First-principles data

Q: What does rev-vdW-DF2//r2SCAN+rVV10 give for Pt(MeCp)Me3 adsorbed on fluorinated rutile TiO2(110), with 5.2 terminal F and 5.2 bridging F per nm² (coverage 0.87 per nm², intact) (remark: not checked against measurements; its spin isn't that in which it was relaxed; the gap nearly closes, so it's sensitive to the cell and method; depends on the slab's thickness; the surface is metastable, as it has a lower form)?
A: The ΔE_ads (negative means binding) is -0.86 eV.

Task: estimate the r2SCAN+rVV10//rev-vdW-DF2 result for atomic Cl adsorbed on Si-terminated tetragonal MoSi2(112) precovered with 3.6 (Cp) per nm² (1.65 nm² surface supercell) (remark: the same calculation in rev-vdW-DF2 missed its lab check on clean surfaces; the search may have missed a lower arrangement of the layer).
Answer: binding energy to the surface (negative if bound) -3.48 eV

Task: estimate the ωB97M-V//r2SCAN+rVV10 result for acetylacetone (enol) adsorbed on GaN(10-10), with one F on each top Ga and one H on each top N (1.01 intact molecules per nm²) (remark: not checked against measurements).
Answer: ΔE_ads (negative means binding) -0.89 eV

Task: estimate the rev-vdW-DF2//r2SCAN+rVV10 result for Cr(CO)6/m-HfO2(-111) (clean surface) (0.76 intact molecules per nm²) (remark: not checked against measurements).
Answer: ΔE_ads (negative means binding) -1.08 eV

Q: What does RPBE//rev-vdW-DF2 give for MoO2I2 on Mo(321) with 7.2 preadsorbed CO per nm² (1.11 nm² surface supercell) (remark: the same calculation in rev-vdW-DF2 missed its lab check on clean surfaces; the layer rearranges into a higher form than its reference, and a lower one may exist; it may split as it lands)?
A: The binding energy to the surface (negative if bound) is -2.16 eV and the change in adsorption energy relative to the clean surface (positive = weaker binding) is 2.64 eV.

Task: estimate the rev-vdW-DF2 result for SiH3(NMe2) adsorbed on bare Cu(110) (coverage 0.93 per nm², intact) (remark: the same calculation in r2SCAN+rVV10 missed its lab check; at best metastable, as a reacted form is lower in r2SCAN+rVV10).
Answer: ΔE_ads (negative means binding) -1.16 eV

Task: estimate the optB88-vdW//rev-vdW-DF2 result for AlClF2 adsorbed on the Al-terminated Ni2Al3(10-11) surface (remark: the same calculation in rev-vdW-DF2 missed its lab check).
Answer: binding energy to the surface (negative if bound) -2.69 eV and ΔE_form (ref. Al(s), HCl(g), HF(g), H2(g)) -6.50 eV

Task: estimate the r2SCAN+rVV10 result for SiMe4 adsorbed on bare β-Si3N4(0001) (coverage 0.67 per nm², intact) (remark: not checked against measurements; the surface is metastable, as it has a lower form; at best metastable, as a reacted form is lower in r2SCAN+rVV10).
Answer: ΔE_ads (negative means binding) -1.19 eV

Task: estimate the ωB97M-V//r2SCAN+rVV10 result for N2O adsorbed on α-cristobalite SiO2(101) with 4.9 F per nm² (coverage 0.61 per nm², intact) (remark: not checked against measurements).
Answer: ΔE_ads (negative means binding) -0.24 eV

Task: estimate the RPBE//rev-vdW-DF2 result for Cu(hfac)(vtms) adsorbed on Al/Cu-terminated η2-CuAl(001) (axes b < c < a) (hfac: hexafluoroacetylacetonate, vtms: vinyltrimethylsilane, SiC5H12) (remark: the same calculation in rev-vdW-DF2 missed its lab check).
Answer: binding energy to the surface (negative if bound) -1.26 eV and ΔE_f relative to Cu(s), CH4(g), SiH4(g), H2O(g), HF(g) and H2(g) 13.87 eV

Task: estimate the rev-vdW-DF2 result for PH3 adsorbed at the bare (100) facet of TaC (0.78 intact molecules per nm²) (remark: the same calculation in r2SCAN+rVV10 missed its lab check).
Answer: ΔE_ads (negative means binding) -0.96 eV

Task: estimate the r2SCAN+rVV10//rev-vdW-DF2 result for HCOOH on Ru(0001) with 2.9 preadsorbed PF3 per nm² (1.02 nm² surface supercell) (remark: the same calculation in rev-vdW-DF2 missed its lab check on clean surfaces).
Answer: binding energy to the surface (negative if bound) -1.14 eV and change in adsorption energy relative to the clean surface (positive = weaker binding) -0.12 eV

Q: What does RPBE//rev-vdW-DF2 give for SiH2Cl2 adsorbed on Si-terminated PtSi(011) (axes b < a < c) precovered with 3.8 CH2CHCH2 per nm² (1.58 nm² surface supercell) (remark: the same calculation in rev-vdW-DF2 missed its lab check on clean surfaces)?
A: The binding energy to the surface (negative if bound) is 0.29 eV and the change in adsorption energy relative to the clean surface (positive = weaker binding) is 0.07 eV.

Task: estimate the HSE06-D3//r2SCAN+rVV10 result for HfCp(NMe2)3 adsorbed on bare hexagonal La2O3(0001) (0.83 intact molecules per nm²) (remark: not checked against measurements).
Answer: ΔE_ads (negative means binding) -2.71 eV

Q: What does rev-vdW-DF2//r2SCAN+rVV10 give for Ti(NMe2)4 adsorbed on fluorinated β-Ga2O3(010), with 2.9 terminal F and 8.7 bridging F per nm² (0.73 intact molecules per nm²) (remark: not checked against measurements; the surface is metastable, as it has a lower form)?
A: The ΔE_ads (negative means binding) is -3.05 eV.

Q: What does HSE06-D3//r2SCAN+rVV10 give for CoCp2 adsorbed on AlN(0001), with NH2 on three in four of the top Al atoms and NH3 on the rest (1.00 intact molecules per nm²) (remark: not checked against measurements; the slab has an unscreened polarization field)?
A: The ΔE_ads (negative means binding) is -0.53 eV.

Q: What does rev-vdW-DF2 give for SiH3CH3 adsorbed on Co/Si-terminated CoSi(100) precovered with 20.5 Co per nm² (1.17 nm² cell) (remark: this method missed its lab check on clean surfaces; a pose with a barely broken bond is lower; an adsorbed state may be short-lived; it may split as it lands)?
A: The binding energy to the surface (negative if bound) is -1.80 eV.

Q: What does optB88-vdW//rev-vdW-DF2 give for SiCl4 on the Si-terminated (10-12) surface of NbSi2 precovered with 6.5 Br/nm² (1.53 nm² surface supercell) (remark: the same calculation in rev-vdW-DF2 missed its lab check on clean surfaces; the surface itself rearranges)?
A: The binding energy to the surface (negative if bound) is -0.49 eV and the change in adsorption energy relative to the clean surface (positive = weaker binding) is 0.03 eV.

Q: What does ωB97M-V//r2SCAN+rVV10 give for O2 adsorbate on non-crystalline Ta2O5 with an areal density of 4.7 OH groups per nm² (0.79 intact molecules per nm²) (remark: not checked against measurements; one small patch, and a learned potential made the glass; the surface is metastable, as it has a lower form)?
A: The ΔE_ads (negative means binding) is -0.21 eV.

Q: What does RPBE give for AsH3 on clean Ni(111) (1.20 intact molecules per nm²) (remark: the same calculation in r2SCAN+rVV10 missed its lab check; at best metastable, as a reacted form is lower in r2SCAN+rVV10)?
A: The ΔE_ads (negative means binding) is -0.48 eV.

Task: estimate the r2SCAN+rVV10 result for Si2H6 adsorbed on bare TiN(111), ending in Ti (coverage 1.08 per nm², intact) (remark: this method missed its lab check; the slab's magnetism is unchecked; the slab's magnetism is probably much exaggerated; at best metastable, as a reacted form is lower in r2SCAN+rVV10).
Answer: ΔE_ads (negative means binding) -1.97 eV

Q: What does r2SCAN+rVV10 give for a freestanding WSe2 monolayer with adsorbed W(CO)6 (0.66 intact molecules per nm²) (remark: not checked against measurements)?
A: The ΔE_ads (negative means binding) is -0.37 eV.

Q: What does HSE06-D3//r2SCAN+rVV10 give for pyridine adsorbed on bare monoclinic ZrO2(001) (0.93 intact molecules per nm²) (remark: the surface is metastable, as it has a lower form; a bond of the surface opens)?
A: The ΔE_ads (negative means binding) is -2.21 eV.

Q: What does ωB97M-V//r2SCAN+rVV10 give for GaMe3 adsorbed on bare monoclinic WO3(001) (0.92 intact molecules per nm²) (remark: not checked against measurements; at best metastable, as a reacted form is lower in r2SCAN+rVV10)?
A: The ΔE_ads (negative means binding) is -0.80 eV.